Computed values

Calculations on Y5Zn2Sn (I4/mcm, no. 140) with DFT-r2SCAN yield a N(E_F) with SOC of 0.55 per eV per atom.